We ran r2SCAN + T-matrix and Boltzmann transport on C_Al in aluminum antimonide (charge -1, no free-carrier scattering, 1e20 defects/cm³) (remark: this method missed its lab check on dopants that give free carriers; the defect's scattering is probably a little low) and found that its mean phonon-defect scattering rate from the force-constant change alone (0.5 THz) is 0.089 ns⁻¹, its mean phonon-defect scattering rate from the force-constant change alone (1 THz) is 1.8 ns⁻¹, its mean phonon-defect scattering rate from the force-constant change alone (1.5 THz) is 16 ns⁻¹, its mean phonon-defect scattering rate from the force-constant change alone (2 THz) is 26 ns⁻¹ and its mean phonon-defect scattering rate from the force-constant change alone (3 THz) is 18 ns⁻¹.
We ran HSE06 (partly with r2SCAN force constants) + T-matrix and Boltzmann transport on Zn_In in cubic indium(III) oxide (C2-symmetric In site, neutral, 1 unpaired electron, 1e20 defects/cm³) (remark: the same calculation in r2SCAN missed its lab check; leaves out scattering by the defect's spin or reorientation; the change in the bonds probably reaches beyond the atoms calculated) and found that its mean phonon-defect scattering rate from the force-constant change alone (0.5 THz) is 0.14 ns⁻¹, its mean phonon-defect scattering rate from the force-constant change alone (1 THz) is 2.2 ns⁻¹, its mean phonon-defect scattering rate from the force-constant change alone (1.5 THz) is 11 ns⁻¹, its mean phonon-defect scattering rate from the force-constant change alone (2 THz) is 32 ns⁻¹, its mean phonon-defect scattering rate from the force-constant change alone (3 THz) is 110 ns⁻¹ and its mean phonon-defect scattering rate from the force-constant change alone (4 THz) is 71 ns⁻¹.
We ran PBEsol (partly with r2SCAN force constants) + T-matrix and Boltzmann transport on Ni_Ga in monoclinic gallium(III) oxide (octahedral Ga site, charge +1, no free-carrier scattering, 1e20 defects/cm³) (remark: the same calculation in r2SCAN missed its lab check on dopants that give free carriers; the defect's scattering is probably a little low; the change in the bonds probably reaches beyond the atoms calculated) and found that its mean phonon-defect scattering rate from the force-constant change alone (1.5 THz) is 0.92 ns⁻¹, its mean phonon-defect scattering rate from the force-constant change alone (2 THz) is 3.6 ns⁻¹, its mean phonon-defect scattering rate from the force-constant change alone (3 THz) is 11 ns⁻¹, its mean phonon-defect scattering rate from the force-constant change alone (4 THz) is 35 ns⁻¹ and its mean phonon-defect scattering rate from the force-constant change alone (6 THz) is 68 ns⁻¹.
We ran r2SCAN + T-matrix and Boltzmann transport on W_In in indium(III) phosphide (neutral, 1 unpaired electron, 1e20 defects/cm³) (remark: this method missed its lab check; leaves out scattering by the defect's spin or reorientation; sensitive to a small gap between the defect's levels) and found that its mean phonon-defect scattering rate from the force-constant change alone (0.5 THz) is 0.034 ns⁻¹, its mean phonon-defect scattering rate from the force-constant change alone (1 THz) is 0.79 ns⁻¹, its mean phonon-defect scattering rate from the force-constant change alone (1.5 THz) is 16 ns⁻¹, its mean phonon-defect scattering rate from the force-constant change alone (2 THz) is 65 ns⁻¹ and its mean phonon-defect scattering rate from the force-constant change alone (3 THz) is 53 ns⁻¹.
When P_Be in wurtzite beryllia (P6_3mc) (charge +1, no free-carrier scattering, 1e20 defects/cm³) is calculated with HSE06 (partly with r2SCAN force constants) + T-matrix and Boltzmann transport (remark: the same calculation in r2SCAN missed its lab check on dopants that give free carriers; the defect's scattering is probably a little low; from a small supercell, whose images affect the defect strongly), the mean phonon-defect scattering rate from the force-constant change alone (3 THz) is 62 ns⁻¹, the mean phonon-defect scattering rate from the force-constant change alone (4 THz) is 290 ns⁻¹, the mean phonon-defect scattering rate from the force-constant change alone (6 THz) is 86 ns⁻¹, the mean phonon-defect scattering rate from the force-constant change alone (8 THz) is 110 ns⁻¹, the mean phonon-defect scattering rate from the force-constant change alone (12 THz) is 150 ns⁻¹ and the mean phonon-defect scattering rate from the force-constant change alone (16 THz) is 180 ns⁻¹.
When Si_i in α-aluminum oxide (R-3c) (charge +2, no free-carrier scattering, 1e20 defects/cm³) is calculated with HSE06 (partly with r2SCAN force constants) + T-matrix and Boltzmann transport (remark: the same calculation in r2SCAN missed its lab check on dopants that give free carriers; the defect's scattering is probably a little low), the mean phonon-defect scattering rate from the force-constant change alone (2 THz) is 3.1 ns⁻¹, the mean phonon-defect scattering rate from the force-constant change alone (3 THz) is 18 ns⁻¹, the mean phonon-defect scattering rate from the force-constant change alone (4 THz) is 82 ns⁻¹, the mean phonon-defect scattering rate from the force-constant change alone (6 THz) is 380 ns⁻¹, the mean phonon-defect scattering rate from the force-constant change alone (8 THz) is 300 ns⁻¹ and the mean phonon-defect scattering rate from the force-constant change alone (12 THz) is 280 ns⁻¹.
We ran HSE06 (partly with r2SCAN force constants) + T-matrix and Boltzmann transport on C_i in gallium(III) arsenide (neutral, 2 unpaired electrons, 1e20 defects/cm³) (remark: the same calculation in r2SCAN missed its lab check; leaves out scattering by the defect's spin or reorientation; from a small supercell, whose images affect the defect strongly; rough, as an atom is too loosely held to be harmonic) and found that its mean phonon-defect scattering rate from the force-constant change alone (0.5 THz) is 0.19 ns⁻¹, its mean phonon-defect scattering rate from the force-constant change alone (1 THz) is 0.66 ns⁻¹, its mean phonon-defect scattering rate from the force-constant change alone (1.5 THz) is 10 ns⁻¹, its mean phonon-defect scattering rate from the force-constant change alone (2 THz) is 49 ns⁻¹, its mean phonon-defect scattering rate from the force-constant change alone (3 THz) is 50 ns⁻¹ and its mean phonon-defect scattering rate from the force-constant change alone (4 THz) is 7.9 ns⁻¹.
We ran r2SCAN + T-matrix and Boltzmann transport on K on Si's site in beta-Si3N4 (P63/m) (charge -3, K relaxed off the site, like an interstitial beside a vacancy, no free-carrier scattering, 1e20 defects/cm³) (remark: this method missed its lab check on dopants that give free carriers; the defect's scattering is probably a little low; this method makes the pure crystal's conductivity far too high; rough, as a distortion around the defect is nearly unstable) and found that its mean phonon-defect scattering rate from the force-constant change alone (2 THz) is 1.4 ns⁻¹, its mean phonon-defect scattering rate from the force-constant change alone (3 THz) is 29 ns⁻¹, its mean phonon-defect scattering rate from the force-constant change alone (4 THz) is 42 ns⁻¹, its mean phonon-defect scattering rate from the force-constant change alone (6 THz) is 190 ns⁻¹, its mean phonon-defect scattering rate from the force-constant change alone (8 THz) is 240 ns⁻¹ and its mean phonon-defect scattering rate from the force-constant change alone (12 THz) is 210 ns⁻¹.
We ran PBEsol (partly with r2SCAN force constants) + T-matrix and Boltzmann transport on H_i in gallium antimonide (charge -1, no free-carrier scattering, 1e20 defects/cm³) (remark: the same calculation in r2SCAN missed its lab check on dopants that give free carriers; the defect's scattering is probably a little low; from a small supercell, whose images affect the defect strongly; the host's gap nearly or wholly closes in this functional) and found that its mean phonon-defect scattering rate from the force-constant change alone (0.5 THz) is 0.13 ns⁻¹, its mean phonon-defect scattering rate from the force-constant change alone (1 THz) is 5.4 ns⁻¹, its mean phonon-defect scattering rate from the force-constant change alone (1.5 THz) is 55 ns⁻¹, its mean phonon-defect scattering rate from the force-constant change alone (2 THz) is 46 ns⁻¹ and its mean phonon-defect scattering rate from the force-constant change alone (3 THz) is 25 ns⁻¹.
When Fe on In's site in ZnInGaO4 (R3m) (ordered model, neutral, 5 unpaired electrons, 1e20 defects/cm³) is calculated with PBEsol (partly with r2SCAN force constants) + T-matrix and Boltzmann transport (remark: the same calculation in r2SCAN missed its lab check; leaves out scattering by the defect's spin or reorientation; the real, disordered material conducts heat much less well), the mean phonon-defect scattering rate from the force-constant change alone (1.5 THz) is 0.39 ns⁻¹.
We ran HSE06 (partly with r2SCAN force constants) + T-matrix and Boltzmann transport on Mg_i in cubic diamond (carbon) (charge -2, no free-carrier scattering, 1e20 defects/cm³) (remark: the same calculation in r2SCAN missed its lab check on dopants that give free carriers; from a small supercell, whose images affect the defect strongly) and found that its mean phonon-defect scattering rate from the force-constant change alone (4 THz) is 1.4 ns⁻¹, its mean phonon-defect scattering rate from the force-constant change alone (6 THz) is 8.8 ns⁻¹, its mean phonon-defect scattering rate from the force-constant change alone (8 THz) is 37 ns⁻¹, its mean phonon-defect scattering rate from the force-constant change alone (12 THz) is 240 ns⁻¹, its mean phonon-defect scattering rate from the force-constant change alone (16 THz) is 280 ns⁻¹ and its mean phonon-defect scattering rate from the force-constant change alone (24 THz) is 210 ns⁻¹.
We ran r2SCAN + T-matrix and Boltzmann transport on F_i in aluminum arsenide (charge -1, no free-carrier scattering, 1e20 defects/cm³) (remark: this method missed its lab check on dopants that give free carriers; the defect's scattering is probably a little low) and found that its mean phonon-defect scattering rate from the force-constant change alone (0.5 THz) is 0.016 ns⁻¹, its mean phonon-defect scattering rate from the force-constant change alone (1 THz) is 0.28 ns⁻¹, its mean phonon-defect scattering rate from the force-constant change alone (1.5 THz) is 1.8 ns⁻¹, its mean phonon-defect scattering rate from the force-constant change alone (2 THz) is 9.2 ns⁻¹, its mean phonon-defect scattering rate from the force-constant change alone (3 THz) is 57 ns⁻¹ and its mean phonon-defect scattering rate from the force-constant change alone (4 THz) is 45 ns⁻¹.